Simulation summary

## Sb dissolved in Ag at 600 K
r2SCAN results
free energy of segregation to grain boundaries: -0.197 eV
segregation energy at the deepest site: -0.431 eV
volume added per dissolved atom: 8.054 Å³

## Mo dissolved in Ni at 400 K
r2SCAN results
free energy of segregation to grain boundaries: -0.249 eV
segregation energy at the deepest site: -0.337 eV
volume added per dissolved atom: 5.105 Å³

## Cr in Ag at 500 K
r2SCAN results
free energy of segregation to grain boundaries: -0.019 eV
segregation energy at the deepest site: -0.010 eV
volume added per dissolved atom: -0.605 Å³

## Bi dissolved in Au at 750 K
r2SCAN results
free energy of segregation to grain boundaries: -0.439 eV
segregation energy at the deepest site: -0.752 eV
volume added per dissolved atom: 11.326 Å³